DFT results

Task: estimate the r2SCAN+rVV10 result for a 3-atom Mg cluster on bare AlN(10-10) (lowest form found, unreacted with the surface) (remark: this method missed its lab check; the program warned about an electronic state).
Answer: energy cost of splitting off one atom as an isolated adatom -0.01 eV

Q: What does r2SCAN+rVV10 give for a 3-atom Pt cluster on Si(111), with one CH3 on each top Si atom (lowest form found, unreacted with the surface) (remark: this method missed its lab check; may include a change of the surface itself; includes the cost of undoing the adatoms' reaction with the surface; includes a change of depth between the clusters; includes a reaction with the surface; rests on an intact structure that is metastable against reacting with the surface)?
A: The energy cost of splitting off one atom as an isolated adatom is 1.07 eV.

Task: estimate the r2SCAN+rVV10 result for a 4-atom Mg cluster on Cu(100) (lowest form found, unreacted with the surface) (remark: this method missed its lab check; the program warned about an electronic state).
Answer: energy cost of splitting off one atom as an isolated adatom 0.14 eV

Q: What does r2SCAN+rVV10 give for a 3-atom Bi cluster on the β-Si$_3$N$_4$(10$\bar{1}$0) surface terminated by 4.5 NH$_2$ and 4.5 NH per nm² (lowest-lying isomer found, unreacted with the support) (remark: this method missed its lab check; may include a change of the surface itself)?
A: The energy cost of splitting off one atom as an isolated adatom is 2.18 eV.

Task: estimate the rev-vdW-DF2 result for Mn_3/m-HfO$_2$($\bar{1}$11) with 2.3 terminal OH/nm² and 2.3 bridging OH/nm² (lowest-lying isomer found, unreacted with the support) (remark: the same calculation in r2SCAN+rVV10 missed its lab check; may include a change of the surface itself).
Answer: energy cost of splitting off one atom as an isolated adatom 0.86 eV

Q: What does GGA-PBEsol give for magnesium cluster containing 4 atoms, supported on ruthenium(0001) (lowest-lying isomer found, unreacted with the support) (remark: the same calculation in r2SCAN+rVV10 missed its lab check; the program warned about an electronic state)?
A: The energy cost of splitting off one atom as an isolated adatom is -0.19 eV.